[v2-sregTM] Mg3Y3Ir2Au (P-62m), (10-10) surface, 19.1 Å film: calculated electronic band gap = 0.00 eV